Relaxed structures from a DFT study of Rh on Ta's site at the ⟨100⟩ edge dislocation in Ta (Im-3m)

They can include metastable forms and reference structures, such as a clean host or a free molecule. Learned potentials proposed many of the starting structures, and made any amorphous part.

The defect in the dipole's cell (RhTa407), relaxed in PBEsol with the first 200 atoms held:
408
Lattice="28.0768 0 0 0.112 27.8346 2.3206 0 0 9.2825" pbc="T T T"
Ta 12.309 1.242 2.318
Ta 5.327 1.472 2.318
Ta 8.729 1.502 2.318
Ta 14.313 3.249 2.318
Ta 3.347 3.497 2.319
Ta 10.697 3.538 2.317
Ta 7.019 3.828 2.317
Ta 16.106 5.436 2.319
Ta 19.435 5.353 2.319
Ta 26.097 5.458 2.318
Ta 1.37 5.593 2.318
Ta 12.763 5.572 2.317
Ta 4.778 5.749 2.321
Ta 9.258 5.774 2.313
Ta 17.836 7.697 2.318
Ta 21.106 7.659 2.319
Ta 24.381 7.711 2.319
Ta 14.589 7.81 2.318
Ta 27.636 7.831 2.318
Ta 2.739 8.019 2.319
Ta 11.427 8.005 2.315
Ta 5.71 8.284 2.317
Ta 8.484 8.375 2.315
Ta 19.503 10.005 2.319
Ta 22.727 10.01 2.32
Ta 16.317 10.117 2.317
Ta 25.921 10.127 2.32
Ta 0.963 10.323 2.319
Ta 13.211 10.316 2.317
Ta 4.005 10.595 2.318
Ta 10.188 10.617 2.316
Ta 7.082 10.804 2.316
Ta 14.852 12.637 2.318
Ta 2.404 12.882 2.318
Ta 11.787 12.89 2.317
Ta 5.515 13.109 2.318
Ta 8.672 13.114 2.316
Ta 3.933 15.4 2.317
Ta 10.266 15.406 2.318
Ta 7.101 15.495 2.317
Ta 5.497 17.825 2.317
Ta 8.721 17.83 2.318
Ta 10.388 20.138 2.319
Ta 7.118 20.176 2.318
Ta 5.461 22.47 2.318
Ta 8.789 22.482 2.318
Ta 10.51 24.734 2.319
Ta 7.131 24.783 2.318
Ta 5.442 27.041 2.318
Ta 8.841 27.06 2.318
Ta 3.553 1.359 4.638
Ta 10.469 1.425 4.638
Ta 7.043 1.525 4.638
Ta 1.551 3.376 4.639
Ta 12.562 3.352 4.638
Ta 5.207 3.688 4.639
Ta 8.789 3.801 4.638
Ta 17.769 5.387 4.64
Ta 24.431 5.407 4.639
Ta 14.436 5.5 4.639
Ta 27.765 5.52 4.638
Ta 11.097 5.629 4.637
Ta 3.053 5.663 4.64
Ta 6.778 5.936 4.645
Ta 16.206 7.748 4.639
Ta 19.47 7.666 4.639
Ta 22.744 7.674 4.64
Ta 26.014 7.767 4.639
Ta 1.161 7.909 4.639
Ta 12.992 7.902 4.637
Ta 4.266 8.111 4.638
Ta 9.918 8.076 4.635
Ta 7.119 8.6 4.637
Ta 17.903 10.046 4.639
Ta 21.115 9.994 4.641
Ta 24.33 10.056 4.641
Ta 14.75 10.207 4.638
Ta 27.495 10.216 4.64
Ta 2.487 10.444 4.639
Ta 11.692 10.442 4.636
Ta 5.509 10.768 4.638
Ta 8.679 10.779 4.637
Ta 0.867 12.76 4.639
Ta 13.315 12.758 4.638
Ta 3.943 13.016 4.638
Ta 10.246 13.026 4.637
Ta 7.096 13.143 4.637
Ta 11.829 15.316 4.639
Ta 5.514 15.464 4.637
Ta 8.687 15.472 4.638
Ta 7.109 17.841 4.638
Ta 10.322 17.789 4.639
Ta 5.48 20.161 4.638
Ta 8.754 20.169 4.639
Ta 10.455 22.448 4.638
Ta 7.124 22.491 4.639
Ta 5.441 24.76 4.639
Ta 8.823 24.775 4.639
Ta 10.546 27.007 4.639
Ta 7.143 27.07 4.639
Ta 12.309 1.242 6.959
Ta 5.327 1.472 6.959
Ta 8.729 1.501 6.959
Ta 14.313 3.249 6.96
Ta 3.347 3.497 6.96
Ta 10.697 3.538 6.958
Ta 7.019 3.828 6.959
Ta 16.106 5.436 6.96
Ta 19.435 5.353 6.96
Ta 26.097 5.458 6.959
Ta 1.37 5.593 6.959
Ta 12.763 5.572 6.958
Ta 4.778 5.749 6.962
Ta 9.258 5.774 6.954
Ta 17.836 7.697 6.96
Ta 21.106 7.659 6.961
Ta 24.381 7.711 6.96
Ta 14.589 7.81 6.959
Ta 27.636 7.831 6.959
Ta 2.739 8.019 6.96
Ta 11.427 8.005 6.956
Ta 5.71 8.284 6.958
Ta 8.484 8.375 6.956
Ta 19.503 10.005 6.96
Ta 22.727 10.01 6.962
Ta 16.317 10.117 6.959
Ta 25.921 10.127 6.961
Ta 0.963 10.323 6.96
Ta 13.211 10.316 6.958
Ta 4.005 10.595 6.959
Ta 10.188 10.617 6.957
Ta 7.082 10.804 6.958
Ta 14.852 12.637 6.959
Ta 2.404 12.882 6.959
Ta 11.787 12.89 6.958
Ta 5.515 13.109 6.959
Ta 8.672 13.114 6.957
Ta 3.933 15.4 6.958
Ta 10.266 15.406 6.959
Ta 7.101 15.495 6.958
Ta 5.497 17.825 6.958
Ta 8.721 17.83 6.959
Ta 10.388 20.138 6.96
Ta 7.118 20.176 6.959
Ta 5.461 22.47 6.96
Ta 8.789 22.482 6.959
Ta 10.51 24.734 6.96
Ta 7.131 24.783 6.959
Ta 5.442 27.041 6.959
Ta 8.841 27.06 6.96
Ta 3.553 1.359 9.279
Ta 10.469 1.425 9.279
Ta 7.043 1.525 9.279
Ta 1.551 3.376 9.28
Ta 12.562 3.352 9.279
Ta 5.206 3.688 9.28
Ta 8.789 3.801 9.279
Ta 17.769 5.387 9.281
Ta 24.431 5.407 9.279
Ta 14.436 5.5 9.28
Ta 27.765 5.52 9.279
Ta 11.097 5.629 9.277
Ta 3.053 5.663 9.281
Ta 6.778 5.936 9.285
Ta 16.206 7.748 9.28
Ta 19.47 7.666 9.28
Ta 22.744 7.674 9.281
Ta 26.014 7.767 9.28
Ta 1.161 7.909 9.28
Ta 12.992 7.902 9.277
Ta 4.266 8.111 9.279
Ta 9.918 8.076 9.276
Ta 7.119 8.6 9.277
Ta 17.903 10.046 9.279
Ta 21.115 9.994 9.281
Ta 24.33 10.056 9.282
Ta 14.75 10.207 9.279
Ta 27.495 10.216 9.28
Ta 2.487 10.444 9.28
Ta 11.692 10.442 9.277
Ta 5.509 10.768 9.279
Ta 8.679 10.779 9.277
Ta 0.867 12.76 9.28
Ta 13.315 12.758 9.279
Ta 3.943 13.016 9.279
Ta 10.246 13.026 9.278
Ta 7.096 13.143 9.278
Ta 11.829 15.316 9.28
Ta 5.514 15.464 9.278
Ta 8.687 15.472 9.279
Ta 7.109 17.841 9.278
Ta 10.322 17.789 9.28
Ta 5.48 20.161 9.279
Ta 8.754 20.169 9.28
Ta 10.455 22.448 9.279
Ta 7.125 22.491 9.279
Ta 5.441 24.76 9.28
Ta 8.823 24.775 9.28
Ta 10.546 27.007 9.279
Ta 7.143 27.07 9.279
Ta 19.381 0.763 2.318
Ta 22.782 0.795 2.319
Ta 15.971 0.892 2.319
Ta 26.255 0.972 2.319
Ta 1.75 1.221 2.318
Ta 21.086 3.048 2.319
Ta 17.713 3.093 2.318
Ta 24.461 3.127 2.318
Ta 27.888 3.282 2.319
Ta 22.759 5.366 2.318
Ta 17.966 12.421 2.318
Ta 21.13 12.352 2.318
Ta 24.287 12.45 2.319
Ta 27.396 12.647 2.319
Ta 19.56 14.723 2.316
Ta 22.706 14.767 2.313
Ta 16.432 14.914 2.318
Ta 25.795 14.972 2.317
Ta 0.803 15.194 2.32
Ta 13.365 15.194 2.319
Ta 21.137 17.057 2.31
Ta 17.992 17.152 2.315
Ta 24.174 17.297 2.307
Ta 14.982 17.505 2.322
Ta 27.233 17.515 2.317
Ta 2.295 17.699 2.318
Ta 11.898 17.717 2.32
Ta 19.605 19.301 2.315
Ta 22.413 19.645 2.316
Ta 16.743 19.831 2.331
Ta 25.472 19.831 2.317
Ta 0.593 19.991 2.32
Ta 13.628 20.034 2.322
Ta 3.844 20.116 2.318
Ta 19.15 21.955 2.31
Ta 23.524 22.081 2.288
Ta 26.879 22.237 2.32
Ta 15.475 22.287 2.321
Ta 2.135 22.37 2.32
Ta 12.121 22.406 2.319
Ta 21.3 24.013 2.328
Ta 17.636 24.218 2.305
Ta 24.935 24.359 2.309
Ta 0.359 24.565 2.319
Ta 13.918 24.59 2.322
Ta 3.761 24.712 2.319
Ta 19.523 26.287 2.312
Ta 22.933 26.378 2.31
Ta 15.968 26.543 2.317
Ta 26.526 26.65 2.325
Ta 1.993 26.884 2.318
Ta 12.277 26.923 2.319
Ta 17.687 0.803 4.644
Ta 21.076 0.756 4.643
Ta 24.505 0.875 4.636
Ta 14.184 1.036 4.64
Ta 28.034 1.094 4.638
Ta 19.396 3.05 4.642
Ta 22.775 3.078 4.639
Ta 16.021 3.157 4.639
Ta 26.166 3.197 4.637
Ta 21.096 5.344 4.64
Ta 19.546 12.359 4.64
Ta 22.714 12.381 4.641
Ta 16.399 12.512 4.639
Ta 25.848 12.539 4.64
Ta 21.135 14.706 4.64
Ta 17.989 14.787 4.64
Ta 24.259 14.855 4.64
Ta 14.902 15.065 4.64
Ta 27.334 15.083 4.639
Ta 2.357 15.306 4.638
Ta 19.543 17.058 4.639
Ta 22.673 17.137 4.639
Ta 16.5 17.357 4.64
Ta 25.693 17.412 4.639
Ta 0.71 17.614 4.639
Ta 13.456 17.626 4.639
Ta 3.891 17.773 4.637
Ta 21.014 19.355 4.639
Ta 18.227 19.695 4.641
Ta 23.914 19.75 4.639
Ta 15.211 19.927 4.642
Ta 27.053 19.923 4.639
Ta 2.212 20.055 4.638
Ta 12.016 20.095 4.639
Ta 21.667 21.965 4.639
Ta 17.195 22.212 4.643
Ta 25.197 22.17 4.639
Ta 0.47 22.306 4.64
Ta 13.802 22.346 4.639
Ta 3.796 22.423 4.639
Ta 19.515 24.016 4.64
Ta 23.114 24.197 4.639
Ta 15.713 24.465 4.639
Ta 26.697 24.467 4.639
Ta 2.069 24.644 4.639
Ta 12.209 24.672 4.639
Ta 21.2 26.322 4.639
Ta 17.794 26.369 4.639
Ta 24.716 26.51 4.64
Ta 0.228 26.765 4.639
Ta 14.089 26.767 4.638
Ta 3.73 26.979 4.638
Ta 19.375 0.754 6.959
Ta 22.786 0.813 6.96
Ta 15.97 0.885 6.96
Ta 26.262 0.985 6.96
Ta 1.75 1.222 6.959
Ta 21.087 3.045 6.96
Ta 17.708 3.092 6.959
Ta 24.463 3.131 6.959
Ta 27.889 3.283 6.96
Ta 22.76 5.367 6.959
Ta 17.966 12.421 6.961
Ta 21.13 12.352 6.963
Ta 24.287 12.45 6.962
Ta 27.396 12.646 6.961
Ta 19.561 14.723 6.964
Ta 22.707 14.768 6.966
Ta 16.432 14.914 6.962
Ta 25.795 14.972 6.963
Ta 0.804 15.194 6.959
Ta 13.365 15.194 6.959
Ta 21.137 17.057 6.969
Ta 17.991 17.151 6.965
Ta 24.173 17.298 6.971
Ta 14.982 17.505 6.959
Ta 27.234 17.515 6.962
Ta 2.295 17.699 6.957
Ta 11.898 17.717 6.959
Ta 19.603 19.3 6.966
Ta 22.413 19.645 6.962
Ta 16.743 19.831 6.952
Ta 25.472 19.832 6.961
Ta 0.593 19.991 6.957
Ta 13.628 20.034 6.958
Ta 3.844 20.116 6.958
Ta 19.155 21.954 6.986
Ta 23.524 22.081 6.99
Ta 26.879 22.237 6.959
Ta 15.475 22.287 6.961
Ta 2.135 22.37 6.959
Ta 12.12 22.406 6.958
Ta 21.301 24.015 6.952
Ta 17.637 24.217 6.975
Ta 24.935 24.359 6.969
Ta 0.358 24.564 6.96
Ta 13.918 24.59 6.956
Ta 3.761 24.712 6.959
Ta 19.524 26.287 6.965
Ta 22.933 26.378 6.968
Ta 15.968 26.543 6.961
Ta 26.525 26.65 6.955
Ta 1.993 26.883 6.958
Ta 12.277 26.923 6.957
Ta 17.688 0.802 9.275
Ta 21.076 0.756 9.277
Ta 24.505 0.875 9.286
Ta 14.183 1.037 9.28
Ta 28.034 1.094 9.282
Ta 19.396 3.05 9.278
Ta 22.775 3.078 9.28
Ta 16.022 3.156 9.28
Ta 26.166 3.197 9.282
Ta 21.097 5.343 9.28
Ta 19.546 12.365 9.281
Ta 22.712 12.388 9.282
Ta 16.4 12.512 9.28
Ta 25.848 12.54 9.281
Ta 21.132 14.729 9.281
Ta 17.991 14.794 9.282
Ta 24.257 14.867 9.281
Ta 14.898 15.059 9.281
Ta 27.338 15.08 9.28
Ta 2.358 15.307 9.28
Ta 19.556 17.107 9.281
Ta 22.642 17.207 9.28
Ta 16.491 17.338 9.282
Ta 25.699 17.404 9.281
Ta 0.716 17.616 9.28
Ta 13.453 17.625 9.281
Ta 3.892 17.773 9.278
Ta 20.95 19.642 9.279
Ta 18.174 19.659 9.283
Ta 23.934 19.73 9.28
Ta 15.205 19.923 9.282
Ta 27.073 19.914 9.28
Ta 2.216 20.058 9.28
Ta 12.019 20.096 9.28
Rh 22.005 21.971 9.279
Ta 17.171 22.206 9.283
Ta 25.254 22.161 9.28
Ta 0.479 22.309 9.281
Ta 13.797 22.342 9.281
Ta 3.795 22.423 9.28
Ta 19.61 23.896 9.281
Ta 23.159 24.266 9.281
Ta 15.68 24.467 9.28
Ta 26.703 24.479 9.281
Ta 2.072 24.646 9.28
Ta 12.208 24.671 9.28
Ta 17.803 26.33 9.279
Ta 21.208 26.291 9.28
Ta 24.743 26.544 9.282
Ta 0.228 26.77 9.28
Ta 14.078 26.768 9.279
Ta 3.729 26.979 9.279

The defect in the dipole's cell (RhTa407), relaxed in PBEsol with the first 194 atoms held:
408
Lattice="28.0768 0 0 0.112 27.8346 2.3206 0 0 9.2825" pbc="T T T"
Ta 19.383 0.775 2.318
Ta 22.782 0.793 2.319
Ta 15.951 0.914 2.319
Ta 26.24 0.953 2.319
Ta 17.715 3.101 2.318
Ta 21.093 3.052 2.319
Ta 24.468 3.122 2.318
Ta 14.313 3.249 2.318
Ta 27.883 3.274 2.318
Ta 3.347 3.497 2.319
Ta 10.697 3.538 2.317
Ta 7.019 3.828 2.317
Ta 16.106 5.436 2.319
Ta 19.435 5.353 2.319
Ta 22.764 5.365 2.319
Ta 26.097 5.458 2.318
Ta 1.37 5.593 2.318
Ta 12.763 5.572 2.317
Ta 4.778 5.749 2.321
Ta 9.258 5.774 2.313
Ta 17.836 7.697 2.318
Ta 21.106 7.659 2.319
Ta 24.381 7.711 2.319
Ta 14.589 7.81 2.318
Ta 27.636 7.831 2.318
Ta 2.739 8.019 2.319
Ta 11.427 8.005 2.315
Ta 5.71 8.284 2.317
Ta 8.484 8.375 2.315
Ta 19.503 10.005 2.319
Ta 22.727 10.01 2.32
Ta 16.317 10.117 2.317
Ta 25.921 10.127 2.32
Ta 0.963 10.323 2.319
Ta 13.211 10.316 2.317
Ta 21.123 12.34 2.32
Ta 17.958 12.429 2.319
Ta 24.292 12.435 2.32
Ta 19.552 14.721 2.321
Ta 22.71 14.726 2.319
Ta 21.143 17.031 2.32
Ta 19.74 19.46 2.322
Ta 22.514 19.551 2.32
Ta 18.967 22.061 2.325
Ta 23.446 22.086 2.318
Ta 21.206 24.007 2.319
Ta 19.495 26.333 2.319
Ta 22.897 26.362 2.319
Ta 17.678 0.828 4.639
Ta 21.081 0.765 4.639
Ta 24.498 0.855 4.64
Ta 19.401 3.06 4.639
Ta 22.783 3.075 4.639
Ta 16.023 3.164 4.639
Ta 26.164 3.188 4.639
Ta 1.551 3.376 4.639
Ta 12.562 3.352 4.638
Ta 5.207 3.688 4.639
Ta 8.789 3.801 4.638
Ta 21.1 5.344 4.639
Ta 17.769 5.387 4.64
Ta 24.431 5.407 4.639
Ta 14.436 5.5 4.639
Ta 27.765 5.52 4.638
Ta 11.097 5.629 4.637
Ta 3.053 5.663 4.64
Ta 6.778 5.936 4.645
Ta 16.206 7.748 4.639
Ta 19.47 7.666 4.639
Ta 22.744 7.674 4.64
Ta 26.014 7.767 4.639
Ta 1.161 7.909 4.639
Ta 12.992 7.902 4.637
Ta 4.266 8.111 4.638
Ta 9.918 8.076 4.635
Ta 7.119 8.6 4.637
Ta 17.903 10.046 4.639
Ta 21.115 9.994 4.641
Ta 24.33 10.056 4.641
Ta 14.75 10.207 4.638
Ta 27.495 10.216 4.64
Ta 19.537 12.363 4.64
Ta 22.71 12.371 4.641
Ta 16.396 12.52 4.639
Ta 25.858 12.526 4.64
Ta 21.129 14.691 4.641
Ta 17.979 14.809 4.641
Ta 24.281 14.818 4.64
Ta 19.545 17.056 4.641
Ta 22.715 17.067 4.64
Ta 21.105 19.235 4.641
Ta 21.446 21.899 4.638
Ta 19.435 24.034 4.64
Ta 23.018 24.146 4.639
Ta 21.181 26.31 4.64
Ta 17.755 26.41 4.64
Ta 24.671 26.476 4.64
Ta 19.383 0.775 6.96
Ta 22.782 0.793 6.96
Ta 15.951 0.914 6.96
Ta 26.24 0.953 6.96
Ta 17.715 3.101 6.96
Ta 21.093 3.052 6.96
Ta 24.468 3.122 6.959
Ta 14.313 3.249 6.96
Ta 27.883 3.274 6.959
Ta 3.347 3.497 6.96
Ta 10.697 3.538 6.958
Ta 7.019 3.828 6.959
Ta 16.106 5.436 6.96
Ta 19.435 5.353 6.96
Ta 22.764 5.365 6.96
Ta 26.097 5.458 6.959
Ta 1.37 5.593 6.959
Ta 12.763 5.572 6.958
Ta 4.778 5.749 6.962
Ta 9.258 5.774 6.954
Ta 17.836 7.697 6.96
Ta 21.106 7.659 6.961
Ta 24.381 7.711 6.96
Ta 14.589 7.81 6.959
Ta 27.636 7.831 6.959
Ta 2.739 8.019 6.96
Ta 11.427 8.005 6.956
Ta 5.71 8.284 6.958
Ta 8.484 8.375 6.956
Ta 19.503 10.005 6.96
Ta 22.727 10.01 6.962
Ta 16.317 10.117 6.959
Ta 25.921 10.127 6.961
Ta 0.963 10.323 6.96
Ta 13.211 10.316 6.958
Ta 21.123 12.34 6.962
Ta 17.958 12.429 6.96
Ta 24.292 12.435 6.961
Ta 19.552 14.721 6.962
Ta 22.71 14.726 6.961
Ta 21.143 17.031 6.961
Ta 19.741 19.461 6.963
Ta 22.515 19.551 6.961
Ta 18.966 22.062 6.966
Ta 23.446 22.086 6.959
Ta 21.206 24.007 6.961
Ta 19.495 26.333 6.96
Ta 22.897 26.362 6.96
Ta 17.678 0.828 9.28
Ta 21.081 0.765 9.28
Ta 24.498 0.855 9.281
Ta 19.401 3.06 9.28
Ta 22.783 3.075 9.28
Ta 16.023 3.164 9.28
Ta 26.164 3.188 9.28
Ta 1.551 3.376 9.28
Ta 12.562 3.352 9.279
Ta 5.206 3.688 9.28
Ta 8.789 3.801 9.279
Ta 21.1 5.343 9.28
Ta 17.769 5.387 9.281
Ta 24.431 5.407 9.279
Ta 14.436 5.5 9.28
Ta 27.765 5.52 9.279
Ta 11.097 5.629 9.277
Ta 3.053 5.663 9.281
Ta 6.778 5.936 9.285
Ta 16.206 7.748 9.28
Ta 19.47 7.666 9.28
Ta 22.744 7.674 9.281
Ta 26.014 7.767 9.28
Ta 1.161 7.909 9.28
Ta 12.992 7.902 9.277
Ta 4.266 8.111 9.279
Ta 9.918 8.076 9.276
Ta 7.119 8.6 9.277
Ta 17.903 10.046 9.279
Ta 21.115 9.994 9.281
Ta 24.33 10.056 9.282
Ta 14.75 10.207 9.279
Ta 27.495 10.216 9.28
Ta 19.537 12.363 9.281
Ta 22.71 12.371 9.282
Ta 16.395 12.52 9.279
Ta 25.858 12.526 9.28
Ta 21.129 14.691 9.282
Ta 17.979 14.809 9.282
Ta 24.282 14.818 9.281
Ta 19.545 17.056 9.282
Ta 22.715 17.067 9.281
Ta 21.105 19.235 9.282
Ta 21.447 21.899 9.277
Ta 19.435 24.034 9.281
Ta 23.018 24.146 9.28
Ta 21.181 26.31 9.28
Ta 17.755 26.41 9.281
Ta 24.671 26.476 9.281
Ta 1.74 1.214 2.318
Ta 12.309 1.242 2.317
Ta 5.327 1.47 2.32
Ta 8.73 1.499 2.319
Ta 4.004 10.597 2.318
Ta 10.188 10.618 2.316
Ta 7.081 10.803 2.317
Ta 14.85 12.639 2.318
Ta 27.406 12.643 2.319
Ta 2.405 12.886 2.318
Ta 11.786 12.895 2.317
Ta 5.514 13.107 2.317
Ta 8.672 13.112 2.316
Ta 16.436 14.946 2.319
Ta 25.822 14.954 2.32
Ta 0.824 15.199 2.319
Ta 13.369 15.203 2.318
Ta 3.939 15.406 2.317
Ta 10.26 15.413 2.317
Ta 7.101 15.484 2.316
Ta 18.034 17.218 2.32
Ta 24.221 17.24 2.319
Ta 15.008 17.521 2.319
Ta 27.266 17.514 2.319
Ta 2.31 17.713 2.318
Ta 11.901 17.723 2.318
Ta 5.504 17.834 2.317
Ta 8.714 17.838 2.317
Ta 16.794 19.83 2.322
Ta 25.489 19.816 2.319
Ta 0.598 20.004 2.319
Ta 13.626 20.024 2.319
Ta 3.863 20.124 2.318
Ta 10.369 20.136 2.317
Ta 7.118 20.172 2.317
Ta 26.861 22.24 2.32
Ta 15.453 22.261 2.319
Ta 2.14 22.372 2.32
Ta 12.104 22.393 2.317
Ta 5.468 22.46 2.318
Ta 8.781 22.471 2.317
Ta 17.524 24.296 2.319
Ta 24.88 24.337 2.318
Ta 0.35 24.556 2.318
Ta 13.902 24.581 2.318
Ta 3.765 24.707 2.319
Ta 10.5 24.728 2.318
Ta 7.132 24.797 2.318
Ta 15.911 26.59 2.319
Ta 26.488 26.618 2.319
Ta 1.988 26.876 2.318
Ta 12.27 26.915 2.318
Ta 5.442 27.042 2.318
Ta 8.841 27.061 2.318
Ta 14.159 1.057 4.639
Ta 28.018 1.077 4.639
Ta 3.552 1.357 4.639
Ta 10.472 1.423 4.638
Ta 7.042 1.52 4.638
Ta 2.487 10.445 4.64
Ta 11.692 10.444 4.637
Ta 5.509 10.77 4.639
Ta 8.679 10.78 4.638
Ta 0.868 12.763 4.639
Ta 13.313 12.761 4.639
Ta 3.944 13.021 4.639
Ta 10.245 13.031 4.638
Ta 7.095 13.148 4.636
Ta 14.906 15.08 4.639
Ta 27.36 15.077 4.64
Ta 2.372 15.315 4.639
Ta 11.824 15.322 4.639
Ta 5.516 15.47 4.641
Ta 8.685 15.478 4.642
Ta 16.531 17.394 4.64
Ta 25.738 17.391 4.638
Ta 0.735 17.623 4.64
Ta 13.469 17.632 4.64
Ta 3.909 17.787 4.642
Ta 7.108 17.829 4.623
Ta 10.306 17.797 4.643
Ta 23.958 19.725 4.639
Ta 18.306 19.761 4.642
Ta 15.23 19.934 4.641
Ta 27.065 19.926 4.639
Ta 2.227 20.067 4.641
Ta 12.001 20.084 4.64
Ta 17.125 22.208 4.64
Ta 25.174 22.172 4.638
Ta 0.469 22.311 4.642
Ta 13.778 22.33 4.64
Ta 3.813 22.417 4.645
Ta 10.436 22.437 4.642
Ta 7.125 22.497 4.626
Ta 15.656 24.481 4.639
Ta 26.678 24.457 4.638
Ta 2.069 24.64 4.64
Ta 12.192 24.663 4.64
Ta 5.447 24.75 4.646
Ta 8.818 24.765 4.645
Ta 0.212 26.753 4.639
Ta 14.058 26.774 4.639
Ta 3.729 26.974 4.638
Ta 10.544 27.001 4.639
Ta 7.143 27.065 4.638
Ta 5.5 20.156 4.66
Ta 8.733 20.163 4.66
Ta 1.74 1.214 6.96
Ta 12.308 1.242 6.959
Ta 5.327 1.471 6.957
Ta 8.73 1.499 6.957
Ta 4.004 10.598 6.96
Ta 10.189 10.619 6.958
Ta 7.081 10.806 6.958
Ta 14.85 12.638 6.959
Ta 27.405 12.642 6.96
Ta 2.406 12.888 6.96
Ta 11.784 12.896 6.958
Ta 5.516 13.115 6.959
Ta 8.671 13.12 6.957
Ta 16.437 14.946 6.961
Ta 25.822 14.954 6.96
Ta 0.825 15.201 6.96
Ta 13.369 15.205 6.96
Ta 3.94 15.413 6.958
Ta 10.258 15.421 6.959
Ta 7.1 15.509 6.958
Ta 18.035 17.218 6.961
Ta 24.22 17.239 6.96
Ta 15.013 17.521 6.96
Ta 27.261 17.513 6.96
Ta 2.311 17.715 6.959
Ta 11.899 17.725 6.959
Ta 5.514 17.848 6.958
Ta 8.701 17.854 6.957
Ta 16.796 19.831 6.963
Ta 25.487 19.817 6.96
Ta 0.584 20.004 6.96
Ta 13.64 20.026 6.96
Ta 3.834 20.119 6.959
Ta 10.397 20.133 6.958
Rh 7.117 20.165 6.957
Ta 26.857 22.24 6.96
Ta 15.458 22.263 6.961
Ta 2.143 22.372 6.961
Ta 5.485 22.439 6.959
Ta 12.104 22.393 6.959
Ta 8.766 22.452 6.959
Ta 17.524 24.297 6.96
Ta 24.879 24.336 6.959
Ta 0.348 24.556 6.96
Ta 13.904 24.581 6.959
Ta 3.77 24.699 6.96
Ta 10.496 24.721 6.96
Ta 7.133 24.765 6.959
Ta 15.913 26.591 6.96
Ta 26.486 26.618 6.96
Ta 1.988 26.876 6.959
Ta 12.27 26.915 6.959
Ta 5.442 27.037 6.959
Ta 8.84 27.056 6.96
Ta 14.16 1.057 9.28
Ta 28.017 1.077 9.281
Ta 3.554 1.357 9.28
Ta 10.469 1.423 9.279
Ta 7.043 1.525 9.28
Ta 2.487 10.446 9.281
Ta 11.693 10.443 9.277
Ta 5.509 10.77 9.278
Ta 8.679 10.78 9.277
Ta 0.868 12.763 9.28
Ta 13.313 12.761 9.279
Ta 3.944 13.021 9.279
Ta 10.245 13.031 9.278
Ta 7.096 13.148 9.28
Ta 14.906 15.08 9.28
Ta 27.361 15.078 9.281
Ta 2.371 15.315 9.279
Ta 11.824 15.322 9.279
Ta 5.516 15.47 9.274
Ta 8.684 15.478 9.274
Ta 16.531 17.394 9.283
Ta 25.738 17.391 9.281
Ta 0.735 17.623 9.279
Ta 13.469 17.632 9.279
Ta 3.908 17.787 9.274
Ta 7.108 17.829 9.293
Ta 10.306 17.797 9.274
Ta 23.958 19.725 9.282
Ta 18.306 19.761 9.284
Ta 15.23 19.934 9.282
Ta 27.064 19.926 9.281
Ta 2.226 20.067 9.278
Ta 12.002 20.084 9.277
Ta 5.5 20.155 9.257
Ta 8.732 20.163 9.256
Ta 17.125 22.208 9.283
Ta 25.173 22.172 9.281
Ta 0.469 22.31 9.28
Ta 13.779 22.33 9.278
Ta 3.813 22.417 9.276
Ta 10.436 22.437 9.274
Ta 7.124 22.498 9.292
Ta 15.656 24.481 9.281
Ta 26.678 24.457 9.28
Ta 2.069 24.64 9.279
Ta 12.193 24.664 9.279
Ta 5.447 24.751 9.273
Ta 8.818 24.765 9.273
Ta 0.212 26.753 9.279
Ta 14.058 26.774 9.279
Ta 3.729 26.974 9.279
Ta 10.544 27.001 9.279
Ta 7.143 27.066 9.28
